First-principles data

| compound | case | theory | remark | log10 of the forward rate constant in s⁻¹ (200 °C) | log10 of the forward rate constant in s⁻¹ (300 °C) | log10 of the forward rate constant in s⁻¹ (400 °C) |
|---|---|---|---|---|---|---|
| reaction Ir(EtCp)(chd)* → Ir(cyclo[CH2CHCHCHCHCH])(EtCp)* + H* on Ir(111) precovered with 5.6 CO per nm² | 1.61 nm² cell, chd: 1,3-cyclohexadiene | harmonic transition-state theory on rev-vdW-DF2 | this method missed its lab check on clean surfaces' barriers; may be too fast, as any rise to the separated fragments isn't counted | 7.7 | 8.6 | 9.2 |